Simulation summary

formula  symmetry  method  result
rhombohedral BeWN<sub>2</sub>  R3m  PBE  density 10.20 g/cm³; cohesive energy per atom 6.44 eV per atom
tetragonal Sn<sub>2</sub>ClF<sub>7</sub>  P4mm  r2SCAN+rVV10  density 4.29 g/cm³; energy relative to the most stable decomposition products 19 meV atom⁻¹; cohesive energy per atom 3.92 eV per atom